Simulation summary

r2SCAN+rVV10 run on Si(100)-(2×1), with one F on each dimer atom, etch step (*O)(*Si)(*SiF)SiF + HF(g) → (*O)(*SiF)SiF2 + *SiH (HF breaking the Si-Si back bond; O inserted in one of its back bonds), 1.18 nm² cell (remark: not checked against measurements) finished: initial-state adsorption energy Ead (negative for binding) = -0.47 eV, reaction energy ΔEr (product relative to isolated reactants) = -1.49 eV
HSE06-D3(BJ)//r2SCAN+rVV10 run on amorphous SiO2 slab with an areal density of 4.1 OH per nm², etch step (*O)3Si(OH) + COF2(g) → (*O)3SiF + COF(OH)(g) (COF2 replacing OH), at a site where one Si atom starts bonded to O at 1.59, O at 1.61, O at 1.64, O at 1.65 Å, 1.45 nm² cell (remark: not checked against measurements; one patch of a glass that a learned potential made; one site of one small amorphous model; the surface is metastable, as it has a lower form) finished: binding energy of the reactant on the surface before reaction (negative if bound) = -0.43 eV, energy change of reaction, separated reactants to products after desorption = -0.69 eV, reaction energy with products still adsorbed, relative to the separated reactants = -1.07 eV, energy change on desorption of the gaseous product = 0.38 eV